Calculated properties

formula  symmetry  system  method  result  expt.
ScHfFe4  F-43m  transition: Curie  PBE linear response  Curie-Weiss temperature by linear response 1165 K; magnon bandwidth by linear response 558 meV; spin-wave stiffness by linear response 600 meV Å²  -
Mn1 O5 V4  C2/m  transition: Néel  r²SCAN linear response  Curie-Weiss temperature by linear response -1256 K; magnon bandwidth by linear response 243 meV; magnon speed by linear response 42.7 km/s  -
Cr1 Fe1 O3  R-3  transition: Curie  r²SCAN linear response  Curie-Weiss temperature by linear response -511 K; magnon bandwidth by linear response 118 meV; spin-wave stiffness by linear response 639 meV Å²  -
VTcCl6  P-1  transition: Néel  r²SCAN linear response  Curie-Weiss temperature by linear response -365 K; magnon bandwidth by linear response 54 meV; magnon speed by linear response 20.5 km/s  -
Cu2 Li2 O3  P4/mmm  -  r²SCAN linear response  Curie-Weiss temperature by linear response -199 K  -
Co4O5  P-1  -  r²SCAN linear response  Curie-Weiss temperature by linear response -649 K  -
CsFeO2  I-42d  transition: Néel  r²SCAN linear response  Curie-Weiss temperature by linear response -1542 K; magnon bandwidth by linear response 186 meV; magnon speed by linear response 59.7 km/s  -
Mn2Th4As3N4  I4/mmm  transition: Néel  PBE linear response  Curie-Weiss temperature by linear response -481 K; magnon bandwidth by linear response 138 meV  -
In1 Mn2 Ni4 Sn1  R-3m  transition: Curie  PBE linear response  Curie-Weiss temperature by linear response 472 K; magnon bandwidth by linear response 74 meV  -
Fe2 Mn2 Se5  C2  transition: Néel  r²SCAN linear response  Curie-Weiss temperature by linear response -1290 K  -
Co1 Mn1 S2  Pmc21  transition: Curie  r²SCAN linear response  Curie-Weiss temperature by linear response -991 K  -
Fe2 Se3  C2/m  -  r²SCAN linear response  Curie-Weiss temperature by linear response -1353 K  -
Co1 Mn1 Te3 Zn1  Imm2  transition: Néel  r²SCAN linear response  Curie-Weiss temperature by linear response -449 K; magnon bandwidth by linear response 71 meV; magnon speed by linear response 19.7 km/s  -
Sr2CrRuO6  Cmc21  transition: Curie  r²SCAN linear response  Curie-Weiss temperature by linear response -1066 K; magnon bandwidth by linear response 233 meV  -
Li1 O6 Os1 W1  P321  transition: Néel  r²SCAN linear response  Curie-Weiss temperature by linear response -569 K  -
Cd1 Cl3 Fe1 O1  P2/m  transition: Néel  r²SCAN linear response  Curie-Weiss temperature by linear response -1572 K; magnon bandwidth by linear response 185 meV; magnon speed by linear response 84.5 km/s  -
Ca1 Cr3 O4  Pm-3n  transition: Néel  r²SCAN linear response  Curie-Weiss temperature by linear response -692 K; magnon bandwidth by linear response 140 meV; magnon speed by linear response 37.3 km/s  -
Ag1 Mn1 Te2  I-42d  transition: Curie  r²SCAN linear response  Curie-Weiss temperature by linear response 620 K; magnon bandwidth by linear response 114 meV  -
Ba1 Fe2 S2 Se2  C2/m  transition: Néel  PBE linear response  Curie-Weiss temperature by linear response -2580 K; magnon bandwidth by linear response 266 meV; magnon speed by linear response 116.5 km/s  -
RbPtIrF6  Pmmm  -  r²SCAN linear response  Curie-Weiss temperature by linear response -339 K  -
Mn1 Te1  P4/nmm  transition: Néel  PBE+U linear response  Curie-Weiss temperature by linear response -1138 K; magnon bandwidth by linear response 78 meV; magnon speed by linear response 24.6 km/s  Mn1 Te1 (phase not stated): Curie-Weiss temperature = -690 K (hexagonal layered magnetic-ion lattice)
Co1 Mn1 Si1  P-62m  transition: Curie  PBE linear response  Curie-Weiss temperature by linear response 574 K; magnon bandwidth by linear response 811 meV  -
F3 K1 Pd1  Pm-3m  transition: Néel  r²SCAN linear response  Curie-Weiss temperature by linear response -1041 K; magnon bandwidth by linear response 387 meV; magnon speed by linear response 145.4 km/s  -
MnCo3C  Pm-3m  transition: Curie  PBE linear response  Curie-Weiss temperature by linear response 299 K; magnon bandwidth by linear response 495 meV  -
H1 Ni8  Fm-3m  transition: Curie  PBE linear response  Curie-Weiss temperature by linear response 464 K; magnon bandwidth by linear response 679 meV  -
Ni1 O6 Sr2 Te1  I4/m  transition: Néel  r²SCAN linear response  Curie-Weiss temperature by linear response -161 K; magnon bandwidth by linear response 36 meV; magnon speed by linear response 21.8 km/s  Ni1 O6 Sr2 Te1 (phase not stated): Curie-Weiss temperature = -210 K (nanostructure, nanocrystalline sample, magnetic susceptibility)
Ni2 O6 Tc1 Ti1  R-3  transition: Néel  PBE linear response  Curie-Weiss temperature by linear response -709 K  -
MnFeVO5  C2/c  transition: Néel  r²SCAN linear response  Curie-Weiss temperature by linear response -599 K  -
Fe5 Hf1  F-43m  transition: Curie  PBE linear response  Curie-Weiss temperature by linear response 1527 K; magnon bandwidth by linear response 522 meV  -
K2 O6 Tc1 W1  P4/mmm  transition: Néel  r²SCAN linear response  Curie-Weiss temperature by linear response -1020 K; magnon bandwidth by linear response 339 meV; magnon speed by linear response 174.4 km/s  -
Ba2CrRuO6  P63mc  transition: Curie  r²SCAN linear response  Curie-Weiss temperature by linear response -990 K; magnon bandwidth by linear response 216 meV  -
Ag2 I6 Tc1  R-3  transition: Néel  r²SCAN linear response  Curie-Weiss temperature by linear response -134 K  -